* InScYN3 in P3m1, Sc_Y^0, 24-atom cell, from the pure elements: BLYP (remark: doubtful: it includes the strain energy of another functional's geometry) defect formation energy -0.74 eV
* TiNb7N8 in Pmm2: DFT-r2SCAN mean density of states in a window of roughly ±0.4 eV centred on EF 0.267 states/eV per atom
* CrSiS3, sheet: SevenNet-l3i5 (machine-learned potential) (remark: not the ground state) formation enthalpy -0.66 eV/atom
* NiPdGeSi(100) surface in Pmn21, 3.5 Å film: DFT-PBE γ_surf 1.16 J/m^2
* ScIn2N3 in Cmc21, (100) surface, 10.7 Å film: PET-OMat-S+D3(BJ) (machine-learned potential) γ_surf 1.67 J/m^2
* Al2PAs in R3m: HSE06@PBE calculated minimum direct band gap 3.000 eV
* Ti2Li4SiGeO10 in P-4m2: DFT-PBEsol cell volume per atom 10.4 Å3/atom
* CdCl2 in R-3m, 2D slab, 4 layers: PBE+D4 EA 4.50 eV
* brucite-type H2FeO2, 2D slab, 1 layer: vdW-DF largest local spin magnetic moment μ_spin 3.651 μB
* ZnLi2(11-20) surface in R3m, 5.7 Å film: DFT-PBE workfunction 2.93 eV
* ZrHf2C3(10-10) surface in P-3m1, 5.7 Å film: DFT-PBEsol mean density of states in a window of roughly ±0.2 eV centred on EF 0.665 states/eV per atom
* SnGe3(11-20) surface in P3m1, 4.2 Å film, hydrogen-capped: DFT-PBE ionisation energy 5.37 eV
* CuNiSb2 in P-3m1: DFT-PBEsol mean density of states in a window of roughly ±0.2 eV centred on EF 0.385 states/eV per atom, average Fermi velocity 7.337 10⁵ m/s
* Zn4CdS5(11-20) surface in R3m, 5.8 Å film: DFT-r2SCAN EA 3.48 eV
* ScGe2SbTe5 in P3m1, Hf_Sc, 1 in 4: DFT-PBE (remark: doubtful: it includes the strain energy of another functional's geometry) ΔE_sub 1.33 eV
* GaAl5N6 in P31m, (10-10) surface, 9.4 Å film: HSE06@PBE ionisation energy 6.77 eV